Simulation summary

a-InGaZnO4 model prepared by cooling at 3 K/ps, Zn atom (bonded to 4 O; 3.30 Å from the defect) at an O vacancy holding one H (charge -1; as H on metal; the missing O was bonded to 2 Ga and 2 Zn; nearest metals Zn at 1.3 Å, Zn at 1.6 Å, Ga at 2.3 Å, In at 2.8 Å and Ga at 3.2 Å)
functional: HSE06 on r2SCAN geometries
remark: such values missed their lab check; a learned potential made the glass; it may ionize in a larger cell; metals trap two of the electrons, and in HSE06 such forms are almost never as stable as charge +1
⁶⁷Zn C_Q: -14.9 MHz

C6H6 adsorbed on Mo(111)
functional: r2SCAN+rVV10//rev-vdW-DF2
remark: the same calculation in rev-vdW-DF2 missed its lab check on binding energies
Gibbs adsorption energy within the harmonic approximation at 200 °C and 10 Pa: -1.13 eV
Gibbs adsorption energy within the harmonic approximation at 300 °C and 10 Pa: -0.88 eV
Gibbs adsorption energy within the harmonic approximation at 400 °C and 10 Pa: -0.63 eV

amorphous SiO2 with 4.1 OH per 100 Å² of surface, MoCl5 adsorbed on a full inhibitor layer of (dimethylamino)trimethylsilane (bound by SiMe3(NMe2) + H* → SiC3H9* + C2H7N; 2.8 per nm²), less one molecule per cell,, surface cell area 1.45 nm², p = 10 Pa
functional: transition-state theory on optB88-vdW//r2SCAN+rVV10
remark: not checked against measurements; one patch of a glass that a learned potential made; the slab has a lower form; with estimated vibrations
log10(equilibrium coverage) of the molecularly adsorbed species at 400 °C, as a fraction of sites and with reactions neglected: -7.1

gas-phase dissociation ZrCl2(NEt2)⁺ (rearranged) → ZrCl(NEt2)⁺ (rearranged) + Cl
functional: ωB97M-V//ωB97X-D3(BJ)
remark: not checked against measurements
dissociation energy D_0: 4.68 eV

the reaction AlH3* → AlH2* + H* on Al-terminated θ-CuAl2(001)
functional: rev-vdW-DF2
remark: the saddle is mainly another motion than the bond's breaking
r(Al···H) of the scissile bond in the transition structure: 2.83 angstrom
imaginary frequency of the transition state (magnitude, rigid slab): 248 1/cm
net charge on the adsorbate at the saddle point (Bader partitioning): -1.48 e
ΔE_ZPE‡ for the forward reaction: -0.07 eV

the reaction Al(C2H5)3(g) + 1/3 [CuI]3(g) → Cu(s) + Al(C2H5)2I(g) + 1/2 C2H4(g) + 1/2 C2H6(g)
functional: RPBE//rev-vdW-DF2
remark: this method missed its lab check, putting depositions too far uphill
ZPE-uncorrected reaction energy (electronic energies only): -0.75 eV
Gibbs free energy of reaction at 200 °C and 1 bar partial pressure of each gas: -1.12 eV
Gibbs free energy of reaction at 300 °C and 1 bar partial pressure of each gas: -1.20 eV
Gibbs free energy of reaction at 400 °C and 1 bar partial pressure of each gas: -1.27 eV

cubic magnesium monoxide (No. 225), In_Mg, q = +1, n_def = 1 × 10²⁰ cm⁻³, no scattering by free carriers
functional: PBEsol (partly with r2SCAN force constants) + T-matrix and Boltzmann transport
remark: the same calculation in r2SCAN missed its lab check on dopants that give free carriers
κL (300 K, defect mass perturbation only): 44.0 W/mK

transition state of the gas-phase ligand exchange Ir(MeCp)(chd) + AlCl3 → Ir(chd)Cl + Al(MeCp)Cl2, singlet path, step 1 of 2; chd: 1,3-cyclohexadiene
functional: ωB97X-D3(BJ)
magnitude of the imaginary wavenumber: 102 1/cm
Hirshfeld group charge Q of the atoms originating from the first reactant: 0.33 e

isolated Na⁰–Nb⁰ atom pair, lowest electronic state found, head-on collision, vs. center-of-mass energy
functional: scalar-relativistic MP2
remark: not checked against measurements; less sure, as one determinant describes the pair poorly
distance of closest approach r0 at E = 1 eV: 2.150 angstrom
distance of closest approach r0 at E = 3 eV: 1.881 angstrom
distance of closest approach r0 at E = 10 eV: 1.536 angstrom

wurtzite AlN(0001) thin-film capacitor with its top and bottom Au(111) electrodes shorted together, single-domain film of 8 cation layers, abrupt interfaces, fcc-Au coherently strained to the film
functional: r2SCAN+rVV10
remark: the same calculation in HSE06 missed its lab check; the electrode is strained by up to 6.6%
electron barrier height for polarization directed away from the interface: 4.10 eV
electron Schottky barrier height with polarization pointing toward the interface: 2.99 eV
hole barrier height for polarization directed away from the interface: 0.80 eV
hole Schottky barrier height with polarization pointing toward the interface: 1.90 eV

clean monoclinic HfO2(001), ordered monolayer of the phosphonic acid C11H25O3P (R-PO(OH)2 → RPO3H* + H*, R = undecyl, H* on a surface anion), molecular coverage 3.79 nm⁻², 1 per periodic cell
functional: r2SCAN+rVV10 on rev-vdW-DF2 geometries
remark: this kind of calculation missed its lab check; such changes were mostly too negative; includes a rearrangement of the surface
work function change upon coating (vacuum level shift, no band bending): -1.49 eV

tetragonal (P42/nmc) ZrO2 with Ce on 6.25% of the cation sites, with the dopants filling adjacent cation planes in turn, normal to the polar phase's b axis, stress-free, Zr30Ce2O64 cell
functional: r2SCAN+rVV10
Bader charge of Ce (average): 2.42 e
Bader charge of Zr (average): 2.70 e
Bader charge of O (average): -1.34 e